## Ruddlesden-Popper phase Ba3Zr2O7, (001) film at 0% biaxial strain, space group I4/mmm, the ideal Ruddlesden-Popper cell's axes a ≤ b
PBEsol on r2SCAN+rVV10 geometries results
remark: not checked against measurements; functionals give different space groups
mean Born effective charge of Ba along a: 2.61 e
mean Born effective charge of Ba along b: 2.61 e
mean Born effective charge of Ba along c: 2.92 e
mean Born effective charge of Zr along a: 5.98 e
mean Born effective charge of Zr along b: 5.98 e
mean Born effective charge of Zr along c: 5.53 e